Calculated properties

At the HSE06 on r²SCAN geometries level, a Zn atom (bonded to 5 O at 2.00 to 2.15 Å) in Ga-Zn-O in the amorphous phase (Ga:Zn at. ratio 2:1) (quenched sample no. 1, free of defects) (remark: such values missed their lab check; a learned potential made the glass) shows an electric quadrupole interaction constant C_Q(⁶⁷Zn) of 15.4 MHz.

According to HSE06 on r²SCAN geometries, an O atom (neighbours Ga at 1.88 Å (which has 3 O), In at 2.10 Å (6 O), In at 2.24 Å (6 O); 3.44 Å from the defect) at an O vacancy (charge +1; the missing O was bonded to 1 In, 1 Ga and 1 Zn; nearest metals Ga at 1.9 Å, Zn at 2.0 Å, In at 2.9 Å, Ga at 3.1 Å and Ga at 3.2 Å) in a-In–Ga–Zn–O with cation ratio In:Ga:Zn = 1:2:1 (remark: a learned potential made the glass; this form is never the stable one in HSE06) has a s-orbital spin population in the atom's PAW sphere of 0.007 electrons and a p contribution to the atom's net spin in its projector augmented-wave (PAW) sphere of 0.067 electrons.